DFT results

We ran r2SCAN meta-GGA on PbBeSiO4 (Cm) and found that its average electron effective mass is 1.50 m0.